First-principles data

Formula	Space group	Method	Mean distance from Zr to its 6 nearest neighbours [Å]	Mean distance from Hf to its 6 nearest neighbours [Å]
Ba₂Sn₂HfZr₃O₁₂	Cm, monoclinic	DFT (PBEsol)	2.102	2.084